Simulation summary

With TASK on r2SCAN+rVV10 geometries, we obtain for a shorted capacitor of wurtzite Al0.67Sc0.33N (0001) between Pt(111) electrodes (8 cation planes thick, ordered alloy with zigzag chains of the rarer cation, fcc Pt strained to fit the film, abrupt single-domain model, with 1/3 N removed for each outermost cation at its top interface) (remark: not checked against measurements) a ΦBn(P↑) − ΦBn(P↓), averaged over both interfaces of -1.03 eV.

Calculations on the initial uptake of trimethylgallium after the inhibitor aniline (100 Pa; a layer with a one-molecule gap in each cell wherever it stays) on bare Mo(110) versus amorphous Al2O3 with 7.2 OH per nm² (precursor at 10 Pa) with transition-state theory on rev-vdW-DF2//r2SCAN+rVV10 (no better than guessing on published processes) (remark: this method missed its lab check on sticking probabilities; first steps on ideal surfaces, not a film's selectivity; one patch of a glass that a learned potential made; the slab has a lower form; this approach missed its lab check on selectivity; uptake on Mo(110) may be too high) yield a log10(R_Mo(110)/R_Al2O3) for uptake at 150 °C of 0.0 and a log10(R_Mo(110)/R_Al2O3) for uptake at 250 °C of 0.0.

Calculations on the conversion of Si(OH)(CH3)(SiH3)2 and HF to SiF(OH)(CH3)(SiH3) and SiH4 in an aqueous medium (undissociated molecules at 1 mol/L in pure water, no explicit solvent) with DLPNO-CCSD(T)/CBS//B3LYP-D4 plus ωB97M-V/SMD solvation (remark: checked against only a few measurements; the continuum hydrates HF too weakly) yield a ΔG_rxn at 25 °C of -148.1 kJ mol⁻¹.

Calculations on TaCl5 adsorbed on a full inhibitor layer of (dimethylamino)trimethylsilane (bound by SiMe3(NMe2) → SiC5H14N* + ½ H2; 2.0 per nm²), less one molecule per cell, on W(110) (clean surface) (1.48 nm² cell, gas at 10 Pa) with transition-state theory on rev-vdW-DF2//r2SCAN+rVV10 (remark: not checked against measurements; with estimated vibrations) yield a log10(equilibrium coverage) of the molecularly adsorbed species at 400 °C, as a fraction of sites and with reactions neglected of 0.0.

With rev-vdW-DF2//r2SCAN+rVV10, we obtain for the reaction [C11H19O2]* + Mo(CO)6 → [C11H19O2]Mo(CO)5* + CO at a full inhibitor layer of 2,2,6,6-tetramethyl-3,5-heptanedione (enol) (bound by Hthd + OH* → C11H19O2* + H2O; 1.4 per nm²), less one molecule per cell, on amorphous SiO2 with 4.1 OH per nm² (1.45 nm² cell) (remark: not checked against measurements; one patch of a glass that a learned potential made; other bonds change too; the slab has a lower form) an energy change of reaction from isolated reactants to adsorbed products of 1.17 eV and a reaction energy to the fully separated products, referenced to the separated reactants of 1.40 eV.

With optB88-vdW//rev-vdW-DF2, we obtain for the reaction MoCp(CO)2(NO)* + O* → Mo(CO)2(NO)* + cyclo[CH(O)CHCHCHCH]* on Mo(111) (remark: this method puts whole depositions too far uphill) a ΔE_rxn (species adsorbed separately) of 1.26 eV.

With DFT-r2SCAN, we obtain for an In atom (bonded to 5 O; 2.73 Å from the defect) at interstitial H (charge -1; as a hydroxyl; nearest metals Ga at 2.4 Å, In at 2.5 Å, In at 2.7 Å, In at 2.9 Å and In at 3.1 Å) in InGaZnO4 in the amorphous state (remark: not checked against measurements; a learned potential made the glass; metals trap two of the electrons, and in HSE06 such forms are almost never as stable as charge +1; includes a lasting rearrangement of the glass; without the cell's charged background, about 0.2 eV higher per unit of positive charge; with the core hole its sign may differ) an initial-state ΔBE(In 1s) vs. the In mean in the defect-free film of 0.51 eV and an In 1s binding energy shift in the initial-state approximation, relative to the same atom without the defect of 0.36 eV.

Calculations on the positive Frank partial dislocation in germanium (space group Fd-3m, cubic) (Burgers vector 1/3⟨111⟩, line along ⟨110⟩, fault plane (111), core structure: 5/7 ring, with every atom fourfold, dipole array with cores 20 Å apart) with HSE06 on r2SCAN geometries (remark: this method missed its lab check; the cell has little or no gap, so it may not be converged) yield an E_HOMO − E_VBM(bulk), with bulk Eg = 0.77 eV of 0.10 eV and a lowest unoccupied level relative to the bulk VBM (bulk band gap 0.77 eV) of 0.32 eV.

With transition-state theory on HSE06-D3(BJ)//r2SCAN+rVV10, we obtain for the reaction O-H* + Si3H8 → O-SiH2(SiH3)* + SiH4 on a-Si2N2O surface with 1.7 NH2 nm⁻², 3.4 OH nm⁻² and 3.4 NH nm⁻² (1.18 nm² cell, gas at 10 Pa) (remark: r2SCAN+rVV10 missed its lab check on sticking probabilities; its edge-sharing tetrahedra may be unusually reactive; one patch of a glass that a learned potential made; the slab has a lower form; with estimated vibrations) a log10(net TOF / s⁻¹) at 150 °C, without competing reactions of -11.7, a log10(net TOF / s⁻¹) at 250 °C, without competing reactions of -9.8, a log10(net TOF / s⁻¹) at 350 °C, without competing reactions of -8.4 and a log10(net TOF / s⁻¹) at 450 °C, without competing reactions of -7.4.

With transition-state theory on rev-vdW-DF2//r2SCAN+rVV10, we obtain for the reaction [C2H5S]* + Hf(NMe2)4 → NMe2* + [C2H5S]Hf(NMe2)3 (Hf(NMe2)4 = tetrakis(dimethylamido)hafnium) at a full inhibitor layer of ethanethiol (bound by EtSH → C2H5S* + ½ H2; 6.3 per nm²) on Ru(0001) (clean surface) (1.57 nm² cell, gas at 10 Pa) (remark: not checked against measurements; an inhibitor lifts off the surface, over an unknown barrier; from a constrained structure, not a true saddle; with estimated vibrations) a decadic logarithm of the rate coefficient in s⁻¹ for reaction out of the adsorbed state at 250 °C of -36.8.

With DFT-HSE06, we obtain for a Si dangling bond (backed by two Ge and one Si) near the interface of HfO2/SiO2 on Si0.75Ge0.25(001) strained to Si (0.6 Å into the Si0.75Ge0.25 from interface 4, the lower (001) face of Si0.75Ge0.25 against SiO2, total charge +1, reaction: Si-H + H on an anion → bare Si + H2) (remark: one path at one site in one model; an end point may not be fully relaxed; this method missed its lab check) an energy of the initial configuration referenced to the lone neutral dangling bond, a free H2 molecule and a hole at the Si0.75Ge0.25 VBM of 0.55 eV and an E_saddle w.r.t. isolated dangling bond (q = 0) + H2(g) + hole at the Si0.75Ge0.25 VB edge of 1.03 eV.

With r2SCAN+rVV10, we obtain for monoclinic Hf0.5Zr0.5O2 of space group P21/c doped with Ga at a 3.12% cation-site fraction and F at a 1.56% anion-site fraction (stress-free, one quasi-random Zr16Hf15GaO63F cell) a monoclinic angle of 99.1 deg and a cell volume per cation of 34.64 Å³.

With rev-vdW-DF2, we obtain for tmm adsorbed on Si-terminated tetragonal MoSi2(112) (tmm: trimethylenemethane) a net Bader charge of the adsorbate of -1.12 e, a ΔΦ_ads at an area of 1.24 nm² per adsorbate of -0.31 eV and a wavenumber of the stiffest harmonic adsorbate mode of 3133 cm^-1.

Calculations on a missing Hf atom in HZO (space group Pc, monoclinic) (polar orthorhombic phase, Hf and Zr in alternate (001) planes, charge -3, spin 1/2, about C1 symmetry, nucleus: O with 2 Zr at 2.15 to 2.31 Å, 2 Hf at 2.16 to 2.26 Å and 1 O at 2.20 Å, 2.2 Å from the atom with the most spin) with r2SCAN on HSE06 geometries (remark: this charge is never the stable one) yield a ¹⁷O quadrupole coupling constant of -2.56 MHz and a site spin magnetisation (Voronoi-cell integration) of 0.187 electrons.

Calculations on a free-standing β-Ga2O3 (100) slab (C2/m phase) with 2 cation layers (indexed on a 12.2 × 3.0 × 5.8 Å cell, bare) with r2SCAN+rVV10 (remark: not checked against measurements) yield an effective coordination number (ECN) in cation layer 1 from the surface, top and bottom averaged of 4.5.

With optB88-vdW//r2SCAN+rVV10, we obtain for the reaction N-H* + MoO2Cl2 → N-MoO2Cl* + HCl at a full inhibitor layer of pivalic acid (bound by tBuCOOH + NH2* → C5H9O2* + NH3; 3.4 per nm²), less one molecule per cell, on a-Si3N4 with 4.3 NH2/nm² and 4.3 NH/nm² (1.16 nm² cell) (remark: not checked against measurements; its edge-sharing tetrahedra may be unusually reactive; one patch of a glass that a learned potential made; the slab has a lower form) a transition-state energy relative to the separated reactants of 0.33 eV, an Ea from the adsorbed state of 1.43 eV, an energy change of reaction from isolated reactants to adsorbed products of 0.12 eV and a reaction energy to the fully separated products, referenced to the separated reactants of 0.09 eV.

With PBE0-D3(BJ)/SMD//B3LYP-D4 with no outer waters, we obtain for the aqueous conversion of [Ce(NH3)(OH)(H2O)7]³⁺ (capped square antiprismatic, singlet) to [Ce(NH3)(OH)(H2O)6]³⁺ (square antiprismatic, singlet) (balanced by liquid water) (remark: not checked against measurements) a ΔG⦵ at 25 °C of -15.6 kJ mol⁻¹.

Calculations on the gas-phase reaction Hf(CH3O)3Cp + SiH(NH2)3 → HfH(CH3O)3 + Si(NH2)3(cyclo[CHCHCHCHCH]) (second reactant: a molecular model of a hydride on nitride; surface modeled: silicon nitride) with ωB97M-V//ωB97X-D3(BJ) (remark: not checked against measurements; the saddle lies below the separated products; another of the model's groups binds in the highest saddle, which may lie too low) yield a 298 K activation enthalpy for the singlet channel measured from the separated-reactant asymptote of 97.2 kJ mol⁻¹.

Calculations on near-interface trivalent silicon (two Si back bonds, one O back bond), HfO2/SiO2 bilayer on Si(001) (0.6 Å into the Si from interface 1, the upper (001) face of Si against SiO2, total charge 0, reaction: Si-H + HCl → Si-Cl + H2) with DFT-r2SCAN (remark: one path at one site in one model; the products have a lower arrangement; not checked against measurements) yield a FS energy vs. lone neutral passivated center and HCl(g) of -0.04 eV.

Calculations on the gas-phase dissociative electron attachment e⁻ + VO(OiPr)3 → V(OiPr)3⁻ + O with r2SCAN-D4//ωB97X-D3(BJ) (remark: not checked against measurements) yield a thermodynamic threshold (T = 0 K) of 6.16 eV.

Calculations on an N atom (in C2H6N; bonded to 2 C, and to Ti of the surface) of the adsorbed product of the step Hf(NMe2)4 → Hf(NMe2)3* + NMe2* on bare rutile TiO2(110) (coverage 0.87 per nm²) with r2SCAN on r2SCAN+rVV10 geometries (remark: the product may have lower forms) yield a ground-state Bader charge of N of -1.20 e, a Bader charge of N with the core hole (hole charge included) of -1.18 e and an extra electrons in the adsorbate's Bader volumes with the core hole relative to the ground state (overestimate of charge transfer) of 0.42.

Calculations on Al segregated to the coincidence interface between Ru(0001) and Ta-terminated TaN(0001) in the WC structure (one solute atom per 1.01 nm², matched at 16:13 surface cells, rotated by 13.9°, TaN strained by 2.2% and 2.2%) with DFT-r2SCAN (remark: not checked against measurements; an idealized interface, with no sites tried inside the TaN; the host has moments that may be an artifact; the conductor would break within itself first) yield a surface segregation energy, substitutional solute in bulk Ru to the TaN fracture surface, negative if bound of 0.08 eV.

With HSE06 on r2SCAN+rVV10 geometries, we obtain for Pca2₁ Hf0.5Zr0.5O2 with 3.12% Mg on cation sites, compensated by vacancies on 1.56% of O sites ((111) film at +2% biaxial strain, one quasi-random Zr16Hf15MgO63 cell, uniform polarization reversal through the tetragonal structure) a calculated energy band gap (at the transition state) of 5.6 eV.

With LAK on r2SCAN geometries, we obtain for a Ga atom (with a share of the trapped electrons; neighbours O at 1.87, 1.91 and 1.97 Å; nearest metal Ga at 2.54 Å; 3.46 Å from the defect) at interstitial H (charge -1; as a hydroxyl; nearest metals Ga at 2.4 Å, In at 2.7 Å, In at 2.8 Å, Ga at 3.1 Å and Zn at 3.4 Å) in amorphous phase of In-Ga-Zn-O with 1:3:2 cation stoichiometry (remark: such values missed their lab check; a learned potential made the glass; metals trap two of the electrons, and in HSE06 such forms are almost never as stable as charge +1; the sign means little, as η is near 1) a quadrupole interaction constant C_Q of the ⁷¹Ga nucleus of 18.8 MHz and a quadrupolar asymmetry of 1.